Relaxed structures from a DFT study of the aqueous equilibrium [Zn(C5H7O2)(H2O)4]⁺ + C5H7O2⁻ ⇌ [Zn(C5H7O2)2(H2O)2] + 2 H2O; ligand, in any protonation state: acetylacetonate

They can include metastable forms and fragments. Learned potentials proposed many of the starting structures.

A dissolved species (10 C, 18 H, 6 O and 1 Zn atoms, singlet), relaxed in B3LYP-D4 in a continuum of water:
35
pbc="F F F"
Zn -0.196 -0.21 0.664
C -0.24 -2.837 -2.823
C 0.233 -2.185 -1.547
O -0.529 -1.282 -1.066
C 1.456 -2.606 -0.981
C 2.055 -2.112 0.196
C 3.375 -2.692 0.639
O 1.573 -1.194 0.944
H -0.38 -2.063 -3.596
H -1.225 -3.301 -2.649
H 0.458 -3.599 -3.195
H 1.994 -3.392 -1.51
H 3.746 -3.47 -0.04
H 4.121 -1.883 0.708
H 3.264 -3.115 1.651
C 0.936 3.655 -1.027
C 0.076 2.562 -0.438
O 0.655 1.443 -0.24
C -1.279 2.841 -0.156
C -2.234 1.941 0.359
C -3.65 2.42 0.563
O -2.01 0.723 0.675
H 0.387 4.594 -1.173
H 1.339 3.315 -1.996
H 1.798 3.835 -0.365
H -1.628 3.849 -0.378
H -3.926 2.294 1.623
H -4.335 1.787 -0.025
H -3.789 3.469 0.275
O 0.198 0.738 2.678
O -1.209 -1.83 1.827
H 1.083 0.504 3.001
H 0.215 1.705 2.593
H -0.561 -2.406 2.264
H -1.769 -1.496 2.545

A dissolved species (10 C, 16 H, 5 O and 1 Zn atoms, singlet), relaxed in B3LYP-D4 in a continuum of water:
32
pbc="F F F"
Zn 0.212 -0.331 -0.353
C -2.926 -3.19 0.593
C -2.267 -1.916 0.128
O -0.996 -1.873 0.237
C -3.072 -0.876 -0.384
C -2.619 0.371 -0.852
C -3.623 1.379 -1.35
O -1.393 0.745 -0.894
H -2.513 -4.04 0.025
H -2.678 -3.36 1.654
H -4.017 -3.17 0.474
H -4.146 -1.052 -0.412
H -3.383 1.646 -2.392
H -3.537 2.301 -0.752
H -4.654 1.008 -1.298
C 2.69 0.175 3.144
C 2.178 0.381 1.742
O 1.148 -0.312 1.422
C 2.839 1.291 0.896
C 2.481 1.603 -0.433
C 3.305 2.61 -1.196
O 1.493 1.096 -1.064
H 1.882 0.4 3.86
H 2.956 -0.886 3.281
H 3.562 0.801 3.372
H 3.706 1.806 1.307
H 4.138 3.01 -0.604
H 2.654 3.44 -1.518
H 3.7 2.136 -2.109
O 1.035 -1.657 -1.798
H 0.415 -2.315 -2.153
H 1.429 -1.221 -2.571

A dissolved species (10 C, 14 H, 4 O and 1 Zn atoms, singlet), relaxed in B3LYP-D4 in a continuum of water:
29
pbc="F F F"
Zn 0.015 -0.012 -0.02
C 1.37 2.924 -2.774
C 0.44 2.072 -1.956
O 1.011 1.211 -1.191
C -0.951 2.26 -2.074
C -1.965 1.556 -1.395
C -3.405 1.901 -1.66
O -1.773 0.614 -0.543
H 0.835 3.643 -3.407
H 1.995 2.272 -3.407
H 2.052 3.467 -2.099
H -1.279 3.033 -2.767
H -3.93 1.003 -2.027
H -3.887 2.191 -0.712
H -3.517 2.712 -2.39
C 1.067 -0.687 4.041
C 0.794 -0.95 2.585
O 0.435 0.074 1.899
C 0.946 -2.257 2.08
C 0.74 -2.684 0.754
C 0.959 -4.131 0.405
O 0.372 -1.933 -0.221
H 1.361 -1.594 4.584
H 0.165 -0.257 4.505
H 1.866 0.068 4.128
H 1.258 -3.019 2.792
H 0.03 -4.546 -0.018
H 1.73 -4.2 -0.381
H 1.266 -4.731 1.271

A dissolved species (10 C, 20 H, 7 O and 1 Zn atoms, singlet), relaxed in B3LYP-D4 in a continuum of water:
38
pbc="F F F"
Zn 0.852 0.865 -0.387
C 2.484 -3.524 2.712
C 1.835 -2.55 1.754
O 2.622 -1.743 1.151
C 0.43 -2.587 1.615
C -0.368 -1.858 0.704
C -1.869 -2.041 0.754
O 0.071 -1.068 -0.192
H 3.205 -4.146 2.157
H 3.059 -2.962 3.467
H 1.759 -4.176 3.218
H -0.099 -3.287 2.262
H -2.229 -2.367 -0.235
H -2.191 -2.762 1.516
H -2.336 -1.063 0.958
C -1.453 1.428 -4.008
C -1.081 1.463 -2.546
O 0.118 1.115 -2.27
C -2.052 1.868 -1.607
C -1.878 2 -0.213
C -3.043 2.462 0.626
O -0.797 1.758 0.423
H -1.309 0.405 -4.394
H -2.489 1.742 -4.189
H -0.769 2.084 -4.571
H -3.035 2.122 -2.001
H -3.3 1.669 1.349
H -2.745 3.347 1.211
H -3.93 2.702 0.026
O 1.94 2.764 -0.62
O 2.591 -0.226 -1.075
O 1.757 0.785 1.574
H 1.091 0.805 2.279
H 2.644 -0.907 -0.353
H 2.2 2.936 -1.54
H 2.127 -0.134 1.582
H 2.765 2.814 -0.11
H 3.422 0.27 -1.027

A dissolved species with 12 outer waters (10 C, 42 H, 18 O and 1 Zn atoms, singlet), relaxed in B3LYP-D4 in a continuum of water:
71
pbc="F F F"
Zn -0.297 -0.261 -0.415
C 0.415 -2.927 -3.788
C 0.612 -2.291 -2.436
O -0.409 -1.71 -1.935
C 1.875 -2.378 -1.812
C 2.191 -1.916 -0.521
C 3.568 -2.155 0.039
O 1.375 -1.293 0.246
H 0.116 -2.149 -4.509
H -0.416 -3.649 -3.73
H 1.315 -3.436 -4.154
H 2.663 -2.896 -2.357
H 4.21 -2.723 -0.646
H 4.038 -1.181 0.257
H 3.484 -2.694 0.996
C 1.637 1.974 -3.656
C 0.542 1.462 -2.756
O 0.915 0.955 -1.644
C -0.801 1.586 -3.168
C -1.938 1.269 -2.4
C -3.31 1.559 -2.952
O -1.906 0.75 -1.23
H 1.258 2.327 -4.623
H 2.379 1.176 -3.816
H 2.158 2.803 -3.149
H -0.977 2.025 -4.149
H -3.835 2.249 -2.272
H -3.893 0.624 -2.975
H -3.278 1.995 -3.958
O -0.077 1.175 1.156
O -1.635 -1.308 0.931
H 0.519 0.796 1.842
H 0.32 2.05 0.896
H -1.311 -1.331 1.867
H -2.49 -0.811 0.95
O -0.375 -4.126 3.559
H 0.071 -4.365 4.385
H -0.47 -3.148 3.601
O -2.57 -3.135 -0.962
H -2.293 -2.726 -0.115
H -1.921 -2.735 -1.578
O -0.666 -1.367 3.481
H 0.192 -0.889 3.388
H -1.19 -0.866 4.124
O 3.086 1.896 -0.366
H 3.785 2.114 -0.998
H 2.361 1.467 -0.895
O -5.032 -1.904 -0.984
H -4.164 -2.371 -1.079
H -5.244 -1.584 -1.874
O 1.045 3.569 0.641
H 1.873 3.203 0.264
H 1.239 3.69 1.601
O -3.91 0.179 0.493
H -3.306 0.519 -0.212
H -4.432 -0.518 0.032
O 1.705 -0.322 2.716
H 2.429 0.345 2.712
H 1.749 -0.766 1.83
O -2.396 1.826 2.418
H -3.093 1.24 2.075
H -1.599 1.583 1.887
O 1.601 3.482 3.361
H 0.865 2.955 3.748
H 2.31 2.836 3.153
O 3.525 1.689 2.346
H 3.453 1.747 1.363
H 4.471 1.618 2.545
O -0.561 2.084 4.527
H -0.265 1.2 4.795
H -1.291 1.919 3.89

A dissolved species with 12 outer waters (10 C, 40 H, 17 O and 1 Zn atoms, singlet), relaxed in B3LYP-D4 in a continuum of water:
68
pbc="F F F"
Zn -0.544 0.517 -0.122
C -4.112 -1.723 1.035
C -3.277 -0.585 0.51
O -2.05 -0.851 0.26
C -3.878 0.673 0.307
C -3.244 1.802 -0.238
C -4.038 3.052 -0.501
O -2.001 1.857 -0.553
H -4.14 -2.529 0.283
H -3.632 -2.139 1.935
H -5.137 -1.415 1.273
H -4.936 0.765 0.549
H -4.003 3.28 -1.579
H -3.567 3.9 0.023
H -5.085 2.96 -0.184
C 1.616 0.322 3.637
C 1.25 0.796 2.256
O 0.277 0.171 1.69
C 1.979 1.845 1.675
C 1.782 2.385 0.387
C 2.664 3.513 -0.081
O 0.891 1.991 -0.437
H 0.708 0.24 4.253
H 2.05 -0.689 3.564
H 2.342 0.983 4.126
H 2.775 2.282 2.277
H 3.429 3.786 0.657
H 2.037 4.393 -0.299
H 3.151 3.222 -1.026
O 0.376 -0.587 -1.565
H 0.167 -1.523 -1.813
H 0.679 -0.122 -2.396
O 3.217 -5.055 0.335
H 3.072 -4.277 0.927
H 2.485 -5.659 0.531
O 2.987 -1.133 -0.535
H 2.074 -0.87 -0.77
H 2.911 -1.601 0.327
O -0.606 3.667 -1.967
H 0.175 3.218 -1.567
H -1.327 3.158 -1.522
O 2.808 -2.737 1.756
H 3.336 -2.531 2.542
H 1.858 -2.674 2.045
O -1.193 -3.437 0.196
H -1.588 -2.531 0.182
H -0.68 -3.478 -0.64
O -0.651 6.145 -0.744
H -0.641 5.279 -1.218
H -0.76 6.807 -1.442
O 1.244 0.637 -3.753
H 0.598 1.32 -4.071
H 1.339 0.012 -4.488
O -0.567 2.543 -4.445
H -0.605 3.029 -3.58
H -0.238 3.19 -5.087
O 2.861 -3.531 -1.971
H 2.991 -4.166 -1.228
H 3.004 -2.652 -1.545
O 0.199 -3.212 -2.187
H -0.141 -3.522 -3.04
H 1.177 -3.412 -2.18
O 0.185 -2.481 2.344
H -0.254 -2.923 1.573
H 0.133 -1.517 2.134
O -1.703 -2.676 4.352
H -1.231 -2.876 5.173
H -0.998 -2.624 3.663
